Simulation summary

Compound  System  Method  Remark  Reacting H-Cl distance at the transition state [Å]  Reacting Hf-O distance at the transition state [Å]  Reacting O-H distance at the transition state [Å]  Reacting Hf-Cl distance at the transition state [Å]
non-crystalline SiO2 with 4.1 surface OH groups per square nanometer  reaction O-H* + HfCl4 → O-HfCl3* + HCl at a full inhibitor layer of butylphosphonic acid (bound by BuPO3H2 + OH* → PC4H10O3* + H2O; 3.4 per nm²), 1.45 nm² cell  r2SCAN+rVV10  an unconfirmed saddle; one patch of a glass that a learned potential made; the slab has a lower form  1.38  2.27  1.59  2.62